Simulation summary

At the LDA level, N2ScY (P4/mmm) shows an E_f of -2.20 eV/atom.
According to PBE+U, Ag2F7FeMn (Imma) has an E_f of -2.23 eV/atom.
At the PET-OMat-S (machine-learned potential) level, ordered Mg0.25Cd0.75S (Pm) shows an E_f of -0.84 eV/atom.
According to LDA, Cd3Mg3S8Zn2 (C2/m) (remark: doubtful: it includes the strain energy of another functional's geometry) has an E_f of -0.95 eV/atom.
At the LDA level, AuZnGa (F-43m) shows an E_f of -0.23 eV/atom.
According to PBEsol, InLiO (C2/m) has an E_f of -1.10 eV/atom.
According to r²SCAN, CTa (P-62m) has an E_f of -0.23 eV/atom. Experiment gives CTa (Fm-3m) a formation enthalpy of -146.5 kJ/mol, or -0.7592 eV/atom (298 K).
According to rev-vdW-DF2, Cl2P2TiW (P-6m2) has an E_f of -0.15 eV/atom.
According to PBE, Ge2Sb2Te5 (P1) (P1 ordering, 50% unlike pairs) has an E_f of -0.08 eV/atom. In experiments on Ge2Sb2Te5 (layered tetradymite-like, P-3m1), the formation enthalpy is -96.16 kJ/mol (298 K, silver-saturated, extrapolated from 455-505 K, EMF of galvanic cells).
At the SCAN level, RhTe2 (Pnnm) (remark: doubtful: it includes the strain energy of another functional's geometry) shows an E_f of -0.47 eV/atom.
At the PBEsol level, In3N2Sb (Imm2) shows an E_f of 0.15 eV/atom.
At the PBE+D3(BJ) level, CdHgS4Sn (I-4) (remark: doubtful: it includes the strain energy of another functional's geometry) shows an E_f of -0.47 eV/atom.
At the MACE-MPA-0+D3(BJ) (machine-learned potential) level, Sc3GaO6 (R3) shows an E_f of -3.31 eV/atom.
At the PET-OMat-S (machine-learned potential) level, ScCuSTe (Pmm2) shows an E_f of -0.94 eV/atom.
At the SevenNet-0+D3(BJ) (machine-learned potential) level, Hf3S4Se2 (P-3m1) shows an E_f of -1.58 eV/atom.
At the PBE+U level, AgCrF6Tl2 (Fm-3m) shows an E_f of -2.33 eV/atom.
At the LDA level, SnCdO2 (P21/m) shows an E_f of -1.33 eV/atom.
At the PBE+U level, Ir4MgNi3O12 (Im-3) shows an E_f of -1.19 eV/atom.
At the LDA level, In7NP6 (Imm2) shows an E_f of -0.17 eV/atom.
At the r²SCAN level, As4In6PSb (Pm) shows an E_f of -0.35 eV/atom.
At the PBEsol level, ordered NiGe0.5Si0.5 (Pmm2) shows an E_f of -0.40 eV/atom.
At the PBEsol level, C2Cd2W (Imm2) shows an E_f of 1.05 eV/atom.
At the PBE+D3(BJ) level, Hf2S2SeTe (P3m1) shows an E_f of -1.19 eV/atom.
According to r2SCAN+rVV10, Ge4SSnTe4 (R3m) (remark: doubtful: it includes the strain energy of another functional's geometry) has an E_f of -0.13 eV/atom.
At the PET-OMat-S (machine-learned potential) level, Nb2CSn MAX phase (P63/mmc) shows an E_f of -0.46 eV/atom.
At the PBE level, ordered NiGa0.25Al0.75 (P4/mmm) (remark: doubtful: it includes the strain energy of another functional's geometry) shows an E_f of -0.57 eV/atom.
According to r²SCAN, Cl6CsRbTl2 (F-43m) has an E_f of -1.52 eV/atom.
According to RPBE, C2HfMo (R-3m) (remark: doubtful: it includes the strain energy of another functional's geometry) has an E_f of -0.47 eV/atom.
At the r²SCAN level, Mg6S2Se3Te (P3m1) (remark: doubtful: it includes the strain energy of another functional's geometry) shows an E_f of -1.44 eV/atom.
At the revTPSS level, La3GeN3O2 (Fmm2) (remark: doubtful: it includes the strain energy of another functional's geometry) shows an E_f of -1.84 eV/atom.
According to SevenNet-0 (machine-learned potential), As2GaN4Sb5 (P31m) has an E_f of 0.35 eV/atom.
At the r²SCAN level, Pb2ZrNbO6 (Pmm2) (remark: doubtful: it includes the strain energy of another functional's geometry) shows an E_f of -2.47 eV/atom.